Computed values

AlN (space group P63mc) doped with 3.0×10²¹ cm⁻³ Te (6.25% of the N sublattice), periodic array of neutral dopants, at the undoped r2SCAN lattice, no spin-orbit coupling
functional: DFT (r2SCAN)
remark: not checked against measurements; the structure may be peculiar to so small a cell
mean energy of the minority-spin Te p level in the valence band (above the valence band edge): -0.080 eV
bottom of the minority-spin Te p level in the valence band (above the valence band edge): -0.61 eV
top of the minority-spin Te p level in the valence band (above the valence band edge): 0.25 eV
filling of the minority-spin Te p level in the valence band: 100 %
share on Te of the minority-spin Te p level in the valence band: 41 %